Computed values

We ran r2SCAN+rVV10 on GaSbTe2 (No. 166) and found that its absorptive part of the interband relative permittivity at 0.5 eV is 99, its absorptive part of the interband relative permittivity at 0.75 eV is 105, its absorptive part of the interband relative permittivity at 1 eV is 95, its absorptive part of the interband relative permittivity at 1.25 eV is 122, its absorptive part of the interband relative permittivity at 1.5 eV is 71 and its absorptive part of the interband relative permittivity at 2 eV is 23.
When K2NiP2O6 (No. 166) is calculated with r2SCAN+U, the n(K 3p) per atom summed over filled states is 6.0, the centroid of the occupied K 3p PDOS (E_VBM = 0) is -11.83 eV, the n(Ni 3d) per atom summed over filled states is 8.2, the centroid of the occupied Ni 3d PDOS (E_VBM = 0) is -2.86 eV, the n(P 3p) per atom summed over filled states is 1.5 and the centroid of the occupied P 3p PDOS (E_VBM = 0) is -5.40 eV.
We ran r2SCAN shifted to the HSE06 gap + SOC on CeBiNSe2 (No. 129) and found that its computed onset–gap separation (E_onset − E_gap) is 0.00 eV, its photon energy at which the direct absorption coefficient reaches 10 μm⁻¹ is 1.07 eV, its direct-transition absorption coefficient α(589 nm) is 63 per μm and its theoretical maximum power conversion efficiency of a 0.5 μm thick solar cell from direct absorption is 11.4 %.
We ran DFT-r2SCAN on Ca4AlTi3Si4O19F (No. 2) and found that its average Bader charge of Ca is 1.64 e, its average Bader charge of Al is 2.62 e, its average Bader charge of Ti is 2.40 e, its average Bader charge of Si is 3.31 e, its average Bader charge of O is -1.51 e and its average Bader charge of F is -0.91 e.
When Sc3Mg (P63/mmc) is calculated with DFT-r2SCAN, the volume-normalised absorption cross-section of a small spherical particle in water over 400–700 nm is 23 μm²/μm³ and the volume-normalised absorption cross-section of a small spherical particle in water over 700–1350 nm is 7.3 μm²/μm³.
We ran DFT-r2SCAN on SrNb(BO3)2 (No. 2) and found that its elastic stiffness constant C45 is 0.5 GPa, its elastic stiffness constant C46 is -16.0 GPa and its elastic stiffness constant C56 is -26.9 GPa.
We ran DFT-r2SCAN on ScPdGe (No. 187) and found that its ρλ along the worst axis is 24.3 ×10⁻¹⁶ Ω m².
When KAuPaTe4 (No. 11) is calculated with r2SCAN+rVV10, the intraband plasma frequency is 1.89 eV, the rms Fermi velocity ⟨v_F²⟩^(1/2) is 4.53 ×10⁵ m/s, the ρ0λ product is 66.9 ×10⁻¹⁶ Ω m², the plasma frequency along the direction where it is lowest is 0.07 eV, the largest principal plasma frequency is 3.26 eV and the ρ0λ along the best axis is 22.6 ×10⁻¹⁶ Ω m².
We ran DFT-r2SCAN on Rh4Si5 (No. 11) and found that its elastic stiffness constant C46 is 3.7 GPa.
When ordered Rb0.75Na0.25Br (No. 65) is calculated with r2SCAN+rVV10, the electron density-of-states effective mass is 0.38 m₀, the conduction band effective density of states Nc at 300 K is 5.8e+18 cm⁻³, the energy separation to the next conduction band is 1.25 eV, the effective mass of a hole (m*h) is 3.2 m₀, the hole density-of-states effective mass is 5.8 m₀ and the effective valence band density of states (300 K) is 3.5e+20 cm⁻³.
We ran r2SCAN+rVV10 on GaSe2 (No. 2) and found that its in-plane electron effective mass is 0.26 m₀, its electron density-of-states effective mass is 0.68 m₀, its conduction band effective density of states Nc at 300 K is 1.4e+19 cm⁻³, its energy separation to the next conduction band is 0.36 eV, its effective mass of a hole (m*h) is 1.8 m₀ and its in-plane hole mass is 1.4 m₀.
When Y2Sc3Ni2 (No. 12) is calculated with DFT-r2SCAN, the formation energy per atom is -0.20 eV atom⁻¹.